First-principles data

DFT (LDA) gives a Mg<sub>Mo</sub> center in Mo<sub>2</sub>C [P-31m, No. 162] (1 of 18 replaced) a density of states within about 0.4 eV of the Fermi level of 0.578 states/eV per atom.

DFT-HSE06 predicts that the (110) surface of Co2PtAl3 [P4/mmm] (7.9 Å film) (remark: doubtful) has a work function of 4.90 eV.

DFT-PBEsol predicts that Ti<sub>6</sub>TeSe [Pm-3, No. 200] has a formation energy of -0.43 eV/atom.

DFT-PBEsol predicts that Gd<sub>2</sub>Ge<sub>2</sub>O<sub>7</sub> [C2/m, No. 12] (remark: doubtful) has a hole mass (harmonic mean over directions) of 2.252 m_e.

DFT-HSE06 gives a neutral V<sub>Al</sub> center in TaW<sub>6</sub>Al [P4/mmm, No. 123] (relative to the pure elements, supercell of 32 atoms) (remark: doubtful: it includes the strain energy of another functional's geometry) a formation energy of 3.56 eV.

r2SCAN+SOC predicts that Sn substituting for Mn in AlB2-type MnB2 [P6/mmm] (1 in 8) has a density of states within about 0.4 eV of the Fermi level of 0.241 states/eV per atom, a net spin moment of the cell of 2.166 μB, a largest spin moment on one atom of 3.620 μB and a largest orbital moment on one atom, in size of 0.006 μB.

rVV10 gives a neutral Cu interstitial in Pt2S2SeTe [Cm] (36-atom cell, from the pure elements) a formation energy of 1.29 eV.

DFT (LDA) gives a neutral Ni<sub>Cu</sub> center in Mg<sub>2</sub>NiCu<sub>3</sub> [R-3m, No. 166] (relative to the pure elements, supercell of 24 atoms) (remark: doubtful: it includes the strain energy of another functional's geometry) a formation energy of -0.01 eV.

DFT-r2SCAN gives an O<sub>N</sub> center in V<sub>3</sub>PdN [R-3m, No. 166] (1 of 7 replaced) a lattice constant a of 5.537 Å, a lattice constant c of 6.775 Å, a mean distance from the doped site to its 6 nearest neighbours of 1.975 Å and a change in volume per atom of 0.028 %.

HSE06+D3(BJ) gives a free-standing 2D crystal of HfSnSSe<sub>3</sub> [Pm, No. 6] (1 ML) an electron affinity of 6.00 eV.

MS0 predicts that a P<sub>Se</sub> center in a sheet of Hf<sub>2</sub>S<sub>3</sub>Se (1 of 6 replaced) (remark: doubtful: it includes the strain energy of another functional's geometry) has a substitution energy of 2.46 eV.

DFT-PBEsol gives a Zn<sub>Ga</sub> center (next to 4 Cu, 4 Ga and 2 Pd) in Pd<sub>2</sub>Cu<sub>3</sub>Ga<sub>8</sub> [Cmmm, No. 65] (1 of 16 replaced) a density of states within about 0.4 eV of the Fermi level of 0.314 states/eV per atom.

DFT-PBEsol predicts that the (100) surface of Ga4AlAs5 [Imm2] (8.1 Å film) has a calculated band gap of 0.99 eV. In the lab, Al0.2Ga0.8As (alloy, F-43m) shows a band gap of 1.76 eV (film, low temperature, -400 mV bias, photocurrent onset).

r2SCAN+D3(BJ) gives NbW<sub>3</sub>S<sub>8</sub> [R-3m, No. 166] a volume of 18.4 Å³/atom.

DFT-r2SCAN gives a neutral vacant sulfur site in Cu2 Ge1 S2 Se2 Zn1 [Fmm2, orthorhombic] (calculated in a cell of 32 atoms) a mean outward shift of the defect site's first shell of neighbours of 0.330 Å and a largest shift of a host atom of 0.600 Å.

DFT-r2SCAN predicts that a neutral Sb<sub>Au</sub> center in La<sub>2</sub>AuSb<sub>4</sub> [P-4m2, No. 115] (relative to the pure elements, supercell of 28 atoms) (remark: doubtful) has a formation energy of 1.27 eV.